DFT results

Task: estimate the rev-vdW-DF2//r²SCAN+rVV10 result for the removal of one surface atom as SiF4(g) on rearranged form of bare C54-TiSi2(001), after adsorbing 23.0 F per nm² (1.57 nm² cell) (remark: not checked against measurements; a rebuilt layer, which a real surface needn't reach; an upper bound; its electronic state is in doubt; r2SCAN+rVV10's magnetism here may be an artefact).
Answer: removal energy (at the easiest site found, with any ligands taken from the surface) 0.65 eV

Q: What does rev-vdW-DF2//r²SCAN+rVV10 give for the removal of one surface atom as MgF2(g) on hydroxylated MgO(111), with 13.1 bridging OH per nm², after replacing 6.6 OH per nm² by F (0.92 nm² cell) (remark: not checked against measurements; an upper bound)?
A: The removal energy (at the easiest site found, with any ligands taken from the surface) is 6.40 eV.